Computed values

harmonic transition-state theory on optB88-vdW//rev-vdW-DF2 run on the reaction HBr* + O* → OH* + Br* on W(110) (remark: the same calculation in rev-vdW-DF2 missed its lab check on barriers; no saddle, as the path falls straight to the products) finished: log10 of the forward rate constant in s⁻¹ (200 °C, per site at unit coverages) = 13.0, log10 of the forward rate constant in s⁻¹ (300 °C, per site at unit coverages) = 12.7, log10 of the forward rate constant in s⁻¹ (400 °C, per site at unit coverages) = 12.6, log10 of the backward rate constant in s⁻¹ (300 °C, per site at unit coverages) = 4.4
ωB97M-V//ωB97X-D3(BJ) run on the gas-phase dissociative ionization e⁻ + IrF2Cl → IrF2⁺ + Cl + 2 e⁻ (remark: not checked against measurements) finished: thermochemical threshold energy at 0 K = 13.10 eV
DFT-HSE06 run on H interstitial near the Al2O3/GaN(0001) interface, in a-Al2O3, 3.7 Å from interface 1 with the Ga face (0001) of GaN, relaxed with 1 O bond(s) at charge +1 and 1 Al bond(s) at charge -1 (remark: one site in one model; a metastable level; this method missed its lab check) finished: transition level above valence band of GaN (0/-1) = 1.02 eV, transition level below conduction band of GaN (0/-1) = 2.19 eV, transition level above valence band of amorphous Al2O3 (0/-1) = 1.83 eV, transition level below conduction band of amorphous Al2O3 (0/-1) = 3.61 eV
a mean-field microkinetic model on rev-vdW-DF2 (worse than guessing on published processes) run on thermal ALD recipe for Mo on the Mo(110) substrate that doses bis(ethylcyclopentadienyl)molybdenum(IV) dihydride and then H2, doses: 10 Pa for 2 s then 100 Pa for 10 s, with 5 s purges (remark: this model missed its lab check; the precursor already loosens a ligand as it lands; the model has no sink for the precursor's carbon, so any that stays limits growth; no growth of Mo, with solid C favoured; that may be false, as this functional puts deposition too far uphill) finished: net Mo growth per cycle (300 °C) = 0.00 atoms/nm²
scalar-relativistic r²SCAN run on free pair of neutral zirconium and iodine atoms, most stable electronic state found, plus sign indicates excess positive charge on the I side finished: dipole moment (1.4 Å apart) = 0.71 D, dipole moment (1.5 Å apart) = -0.51 D, dipole moment (1.6 Å apart) = -1.38 D, dipole moment (1.8 Å apart) = -1.62 D, dipole moment (2 Å apart) = -1.65 D, dipole moment (2.2 Å apart) = -1.80 D
ωB97M-V//ωB97X-D3(BJ) run on gaseous CH2BrI, name: bromoiodomethane finished: I 5p share of the extra electron's orbital in the fragmented anion = 98 %, root-mean-square radius of the extra electron's orbital in the fragmented anion = 1.6 Å
r²SCAN with a full core hole run on amorphous In-Ga oxide (In:Ga = 1:1), O atom (neighbours Ga at 1.81 Å (which has 4 O), In at 2.12 Å (5 O), In at 2.12 Å (6 O)), defect-free, quenched sample 2, rearranged to a lower form, 1 eV broadening, energy scale calibrated to ZnO's measured peak (remark: not checked against measurements; a learned potential made the glass) finished: peak cross-section of the O K-edge absorption (1st of 4 peaks) = 0.93 Mb, peak cross-section of the O K-edge absorption (2nd of 4 peaks) = 0.91 Mb, peak cross-section of the O K-edge absorption (3rd of 4 peaks) = 0.42 Mb, peak cross-section of the O K-edge absorption (4th of 4 peaks) = 0.44 Mb
HISS run on baddeleyite-type HfO2, tantalum in an interstitial position (Ta_i), N↑ − N↓ equivalent to 1 μB at q = 0 and 0 μB at q = -1 (remark: this method missed its lab check) finished: transition level above valence band (0/-1) = 5.81 eV, transition level below conduction band (0/-1) = 0.77 eV
HSE06-D3(BJ)//r²SCAN+rVV10 run on Si(100)-(2×1), with one NH2 and one H on each dimer, and every NH2 on the same side of the row, reaction N-H* + MoO2Cl2 → N-MoO2Cl* + HCl (first ligand exchange), 1.18 nm² cell (remark: r2SCAN+rVV10 missed its lab check on barriers) finished: activation barrier (from the adsorbed state) = 0.53 eV, transition-state energy (relative to the separated reactants) = -0.83 eV, reverse barrier (from an intermediate) = 0.43 eV, overall barrier (largest rise from any state to a later one, desorption included) = 1.14 eV
harmonic transition-state theory on r²SCAN+rVV10//rev-vdW-DF2 run on reaction cyclo[CH(Si)CHCHCHCH]* → (Cp)* + Si* on Sc/Si-terminated ScSi(010) (axes c < a < b) (remark: the same calculation in rev-vdW-DF2 missed its lab check on barriers; the program warned about an electronic state; the saddle has no imaginary mode on a rigid slab) finished: log10 of the backward rate constant in s⁻¹ (300 °C, per site at unit coverages) = -3.0
scalar-relativistic r²SCAN run on free pair of neutral beryllium and scandium atoms, lowest state found, referenced to the free atoms (remark: not checked against measurements) finished: interaction energy (0.7 Å apart) = 95.44 eV, interaction energy (0.8 Å apart) = 59.65 eV, interaction energy (0.9 Å apart) = 36.98 eV, interaction energy (1 Å apart) = 23.13 eV, interaction energy (1.1 Å apart) = 14.84 eV, interaction energy (1.2 Å apart) = 9.905 eV
r²SCAN-D4//PBE0-D3(BJ) run on gas-phase reaction SnCl3(NHMe) → SnHCl3 + HN=CH2 (remark: not checked against measurements) finished: reaction enthalpy at 298 K = 117.6 kJ/mol
DLPNO-CCSD(T)/CBS//B3LYP-D4 plus ωB97M-V/SMD solvation run on the aqueous reaction HOCl + SiH2(GeH3)2 → HCl + SiH2(GeH3)(OGeH3), undissociated molecules at 1 mol/L in pure water, no explicit solvent (remark: checked against only a few measurements) finished: Gibbs energy of reaction at 25 °C = -333.9 kJ/mol
rev-vdW-DF2 run on reaction Mo((CH3)3CN)2(N(CH3)2)(NH)* → Mo((CH3)3CN)2(N(CH3)2)* + NH* on Mo/N-terminated β-Mo2N(001) (remark: this method missed its lab check; the program warned about an electronic state) finished: activation barrier from the adsorbed reactant = 1.08 eV
r²SCAN+rVV10 run on uncovered (111) face of CoSi2 with a terminal silicon–cobalt–silicon trilayer, C atom (bonded to 2 H and C, and to Si of the surface; one of 2 alike) of intact adsorbed C2H4, 0.91 nm⁻² coverage finished: shortest bond length C-H = 1.09 Å, longest bond length C-H = 1.10 Å, bond length C-C = 1.55 Å, bond length C-Si (to the surface) = 1.94 Å, height above the adsorbate-free surface's top heavy atom = 1.6 Å
PBE0-D3(BJ)/SMD//B3LYP-D4 run on the aqueous cleavage of the Si-Si bond of SiH2(SiH3)-SiH3 (a cluster model of silicon) by F⁻ with NH4⁺, 3 further explicit waters, etchant at 1 mol/L, its parts already together, associative path (remark: this method missed its lab check) finished: Gibbs energy barrier at 25 °C (largest rise from the reactants or any minimum reached first) = 115.7 kJ/mol, log10 of the Eyring rate per bond in s⁻¹ (25 °C, 1 mol/L of preassociated etchant) = -7.5